crystal & symmetry & functional & remark & alloy formation enthalpy from the Fm$\bar{3}$m parent compounds LiCl and NaCl [meV atom⁻¹] \\
\hline
ordered Na$_{0.25}$Li$_{0.75}$Cl & Pm$\bar{3}$m & DFT (PBE) & - & 32.54 \\
ordered Na$_{0.75}$Li$_{0.25}$Cl & Pm$\bar{3}$m & PET-OMAD-S (machine-learned potential) & doubtful: the cell and its end members may not have kept one structure & 26.11 \\